DFT results

TlCuThSe3 (Cmcm, orthorhombic), H in an interstitial position, growth conditions giving the lowest defect formation energy by r2SCAN+rVV10 with HSE06 band edges -> E_form (EF at midgap) 1.59 eV
A15 Ta3Sb, (211) surface, top layer Ta, then TaSb by r²SCAN -> surface energy γ 2.06 J m⁻²
GaMoO4 (I41md, tetragonal), (310) surface, top layer 2 O, then GaMo, from the bulk band edges by r2SCAN+U -> CBM depth below vacuum 4.62 eV
ordered GaSb0.25As0.75 (P-43m, cubic), (210) surface, top layer half a layer of Ga, then SbAs and, on the other side, top layer half a layer of Ga, then Ga and 2 As by r2SCAN+rVV10 -> average surface energy of the two slab faces 1.05 J m⁻², azimuthally averaged mean surface stress (tensile > 0) 1.4 N/m
AlVW2O8 (P2/c, monoclinic), (010) surface, top layer 4 O, then AlV, from the bulk band edges by HSE -> CBM depth below vacuum 3.28 eV
clinopyroxene CaMgSi2O6, F replacing O, 8f site at (0.14, 0.25, 0.68), most favorable growth conditions for the defect by r2SCAN with HSE06 band edges -> E_form (EF at midgap) 0.33 eV
MgGa2GeN4 (I-42m, tetragonal), missing N atom by r2SCAN with HSE06 band edges -> transition level ε(0/1-) measured from the VBM 3.19 eV, transition level ε(0/1-) measured down from the CBM 0.23 eV
LaTi0.5Cr1.5Al20 (Fd-3m, cubic), random substitutional alloy by r²SCAN -> mean Ti–Al NN distance 2.70 angstrom, mean Cr–Al NN distance 2.66 angstrom
HgCd2O3 (R-3m), Li on Cd's site, in equilibrium with the phases into which the crystal would decompose by r2SCAN with HSE06 band edges -> formation energy in the +1 charge state with the Fermi level at the valence band maximum 2.20 eV, formation energy in the 0 charge state with the Fermi level at the valence band maximum 2.06 eV, formation energy in the -1 charge state with the Fermi level at the valence band maximum 2.21 eV
Sr3SiO (Pnma), N on Si's site by r2SCAN+rVV10 with HSE06 band edges -> transition level ε(1+/0) measured from the VBM 0.37 eV, transition level ε(1+/0) measured down from the CBM 0.33 eV
CaCuIn2 (Cmcm, orthorhombic), (001) surface, top layer CaCu, then In and, on the other side, top layer In, then In by r²SCAN -> average surface energy of the two slab faces 1.05 J m⁻², azimuthally averaged mean surface stress (tensile > 0) 0.2 N/m
3C-SiC (F-43m), O on C's site next to a vacancy of Si by HSE (remark: v_Si can rearrange into a lower defect) -> binding energy of the complex (Fermi level in the middle of the gap, > 0 is attractive) 3.26 eV, binding energy of the complex (Fermi level at the conduction band minimum, > 0 is attractive) 4.31 eV, binding energy of the complex (neutral pair from neutral constituents, > 0 is attractive) 5.09 eV
ScNiSi (Pnma, orthorhombic), (101) surface, top layer Sc2Si, then Ni by r²SCAN -> surface energy γ 1.51 J m⁻²
CdCN2 (R-3m, rhombohedral), (10-14) surface, top layer N, then CdC by r²SCAN -> perpendicular relaxation of the outermost nitrogen atoms away from the slab's central plane -0.30 angstrom
Ca3Al2As4 (C2/c), As on Al's site by r2SCAN with HSE06 band edges (remark: further charges may be stable) -> transition level ε(2+/1+) measured from the VBM 0.06 eV, transition level ε(2+/1+) measured down from the CBM 1.67 eV, transition level ε(1+/0) measured from the VBM 0.27 eV, transition level ε(1+/0) measured down from the CBM 1.46 eV, transition level ε(0/2-) measured from the VBM 1.08 eV, transition level ε(0/2-) measured down from the CBM 0.65 eV
pyrochlore Nd2Pt2O7, (100) surface, top layer half a layer of Nd2Pt2, then O by r²SCAN -> surface energy γ 2.12 J m⁻²
SrSiO3 (P-1, triclinic), missing Si atom, Wyckoff 2i, x = 0.38, y = 0.66, z = 0.71, growth conditions giving the defect its lowest formation energy by r2SCAN with HSE06 band edges (remark: further charges may be stable) -> formation energy in the +2 charge state with the Fermi level at the valence band maximum 2.82 eV, formation energy in the +1 charge state with the Fermi level at the valence band maximum 3.53 eV, formation energy in the 0 charge state with the Fermi level at the valence band maximum 5.16 eV, formation energy in the -1 charge state with the Fermi level at the valence band maximum 6.88 eV, formation energy in the -2 charge state with the Fermi level at the valence band maximum 9.90 eV, formation energy in the -3 charge state with the Fermi level at the valence band maximum 14.19 eV
double perovskite La2NiRuO6, (001) surface, top layer 2 O, then NiRu, from the bulk band edges by HSE -> E_vac − E_VBM 5.35 eV
monoclinic HfO2 (P21/c), Ca on Hf's site next to Mg on Hf's site by r²SCAN (remark: the host may rearrange around Ca_Hf–Mg_Hf(-2)) -> binding energy of the complex (Ca_Hf′′ + Mg_Hf^{×} → (Ca_Hf-Mg_Hf)′′, > 0 is attractive) 0.80 eV
LaMg2NbN4 (Pmn21, orthorhombic), missing Nb atom by DD-RSH-CAM (remark: further charges may be stable) -> transition level ε(3+/1+) measured from the VBM 1.66 eV, transition level ε(3+/1+) measured down from the CBM 2.30 eV, transition level ε(1+/0) measured from the VBM 2.66 eV, transition level ε(1+/0) measured down from the CBM 1.30 eV, transition level ε(0/1-) measured from the VBM 2.68 eV, transition level ε(0/1-) measured down from the CBM 1.28 eV
SrW0.5Mo0.5O4 (I41/a), random alloy by r²SCAN -> mean atomic volume 14.7 Å³ per atom
L10 CoPt (P4/mmm), dilute Bi solute by r²SCAN (remark: it replaces Co) -> solution enthalpy at the solid solubility limit 1.66 eV, solute-induced volume change 14.7 Å³ per solute atom
SrCuSeF (P4/nmm, tetragonal), (101) surface, top layer Sr, then CuF by r²SCAN -> perpendicular relaxation of the outermost strontium atoms away from the slab's central plane -0.21 angstrom
Ga4AsP3 (P-43m), As on P's site, in the growth that favours it most by r2SCAN with HSE06 band edges -> E_form (EF at midgap) -0.01 eV